{"compound": "orthorhombic-II hafnium dioxide", "system": "Cu(Hf) defect, Cu doping level: 25%", "method": "TASK", "total spin moment m_s of the cell [μB]": 1.056, "maximum local spin moment [μB]": 0.426}
{"compound": "Au12Ge", "space_group": "Im-3", "method": "WC", "remark": "doubtful", "N(E) within ~0.4 eV of E_F [states/eV per atom]": 0.361}
{"compound": "SrYCuS3", "space_group": "P2_1/m", "method": "r2SCAN+D3(BJ)", "remark": "doubtful", "hole effective mass (harmonic mean over directions) [m0]": 1.153}
{"compound": "trinickel boride (Ni3B)", "space_group": "Cmcm", "system": "(100) surface, 4.1-Å-thick slab", "method": "HSEsol", "WF [eV]": 4.9}
{"compound": "KHgC2N2I", "space_group": "Cmcm", "system": "neutral I vacancy, 28-atom cell", "method": "LDA", "calculated maximum bandgap in the neighbourhood of the Fermi energy [eV]": 2.321, "calculated HOMO-LUMO energy gap ΔE_HL [eV]": 0.000}
{"compound": "HfPt2S3Se3", "space_group": "P3m1", "system": "S(Pt)⁰ defect (next to 6 S), 36-atom supercell", "method": "r2SCAN+D3(BJ)", "average outward displacement of the defect's nearest neighbors [angstrom]": 0.083, "largest displacement magnitude among host-lattice atoms [angstrom]": 0.090}
{"compound": "Ni3Cu5In4", "space_group": "P-3m1", "system": "(10-10) surface, 3.7 Å film", "method": "HSE06", "calculated energy gap [eV]": 0.0}
{"compound": "Ta3W2Mo", "space_group": "Cmmm", "method": "PBEsol", "ΔE_f [eV per atom]": -0.1}
{"compound": "Zn3CdAs4O14", "space_group": "P1", "method": "r2SCAN", "remark": "doubtful: the cell and its end members may not have kept one structure", "enthalpy of mixing ΔH_mix from the P-1 end members Zn2As2O7 and Cd2As2O7 [meV atom⁻¹]": 3.144}
{"compound": "yttrium trifluoride (YF3)", "space_group": "P-3c1", "system": "(0001) surface, 6.9-Å-thick slab", "method": "r2SCAN+SOC", "surface energy γ [J/m^2]": 0.6}
{"compound": "La3RhIn3Si2", "space_group": "P31m", "method": "HSE06", "N(E) within ~0.4 eV of E_F [states/eV per atom]": 0.285}
{"compound": "MgAgCuIn(110) slab", "space_group": "F-43m", "system": "6.9-Å-thick slab", "method": "TM", "remark": "doubtful: the cells may differ in a second way, such as a distortion that only some of them made, so their differences needn't come from the stated change", "WF [eV]": 4.3}
{"compound": "InAl2As3", "space_group": "Pmn21", "system": "(100) surface, 12.3 Å film", "method": "PBEsol+D3", "remark": "doubtful: it includes the strain energy of another functional's geometry", "surface energy γ [J/m^2]": 0.9}
{"compound": "LiRuO3", "space_group": "C2/m", "method": "SCAN+rVV10", "N(E) within ~0.4 eV of E_F [states/eV per atom]": 0.430}
{"compound": "cubic indium(III) phosphide(110) slab", "space_group": "F-43m", "system": "6.2-Å-thick slab", "method": "Vashishta (force field)", "surface energy γ [J/m^2]": 0.6, "experiment": "surface energy = 0.86 J/m² ((110) face, fracture surface energy)"}
{"compound": "TaV5C4(100) slab", "space_group": "C2/m", "system": "12.3-Å-thick slab", "method": "r2SCAN", "N(E) within ~0.2 eV of E_F [states/eV per atom]": 0.801}
{"compound": "Ta4NbV3C8", "space_group": "Pmm2", "system": "P substituting for C (site 4 of 6), 1 in 16", "method": "r2SCAN+SOC", "N(E) within ~0.4 eV of E_F [states/eV per atom]": 0.394}
{"compound": "K3LaF6", "space_group": "C2/m", "system": "(010) surface, 13.3 Å film", "method": "HISS+SOC", "E_vac − E_CBM [eV]": 1.4}
{"compound": "HgZn5Se2Te4", "space_group": "P3", "method": "HSE06", "remark": "doubtful: it includes the strain energy of another functional's geometry", "ΔE_f [eV per atom]": -0.6}
{"compound": "NiCuSn2", "space_group": "P-3m1", "system": "In substituting for Sn, 1 in 18", "method": "r2SCAN", "a [angstrom]": 4.018, "unit-cell edge length c [angstrom]": 5.064, "⟨d_NN⟩ (dopant site, 6-fold coordination) [angstrom]": 2.673, "change in average atomic volume [%]": 0.018}
{"compound": "RbBaBr3(100) slab", "space_group": "Pmmn", "system": "7.3-Å-thick slab", "method": "LDA", "remark": "doubtful: it includes the strain energy of another functional's geometry", "surface energy γ [J/m^2]": 0.3}
{"compound": "GaAl4N5", "space_group": "I-4", "system": "(100) surface, 3.5 Å film", "method": "HSEsol", "E_vac − E_CBM [eV]": 4.6}
{"compound": "La6IrP2Se3", "space_group": "P-1", "system": "La(i)⁰ defect, vs. pure elements, 36 atoms/cell", "method": "r2SCAN+SOC", "remark": "doubtful: it includes the strain energy of another functional's geometry", "ΔE_f [eV]": 3.2}
{"compound": "CoGeTe(001) slab", "space_group": "Pbca", "system": "16.5-Å-thick slab", "method": "r2SCAN", "E_vac − E_CBM [eV]": 4.7}
{"compound": "LiCaGaN2", "space_group": "P2_1/c", "system": "P(N) defect (site 2 of 2), 1 out of 16", "method": "r2SCAN", "ΔE_sub [eV]": 1.5}
{"compound": "PtAg3Zn4", "system": "film, in (110) orientation,, thickness ~8 Å, Cu replacing the outermost Ag atoms", "method": "PBEsol", "N(E) within ~0.2 eV of E_F [states/eV per atom]": 0.311}
{"compound": "Mg3Zr4(001) slab", "space_group": "I4/mmm", "system": "16.9-Å-thick slab", "method": "EAM (force field)", "surface energy γ [J/m^2]": 0.5}
{"compound": "Ru4GeSi3(110) slab", "space_group": "P4/mmm", "system": "4.1-Å-thick slab", "method": "HSE06", "remark": "doubtful: it includes the strain energy of another functional's geometry", "surface energy γ [J/m^2]": 2.0}
{"compound": "Na3MoO3F3", "space_group": "R3", "system": "He(i)⁰ defect, 30-atom supercell", "method": "HSE06", "calculated maximum bandgap in the neighbourhood of the Fermi energy [eV]": 5.652, "calculated HOMO-LUMO energy gap ΔE_HL [eV]": 5.652}
{"compound": "RaMnN3", "space_group": "Cmcm", "system": "V(Ra)⁰ defect, 30-atom supercell", "method": "PBEsol", "average outward displacement of the defect's nearest neighbors [angstrom]": 0.053, "largest displacement magnitude among host-lattice atoms [angstrom]": 0.376}
{"compound": "Y2Pd4CuGa3", "space_group": "P-4m2", "system": "Cu(Ga)⁰ defect (5-fold site), 40-atom supercell", "method": "r2SCAN", "average outward displacement of the defect's nearest neighbors [angstrom]": 0.012, "largest displacement magnitude among host-lattice atoms [angstrom]": 0.196}
{"compound": "WMnRh6", "space_group": "P4/mmm", "method": "PBEsol", "total magnetic moment per atom [μB/atom]": 0.4}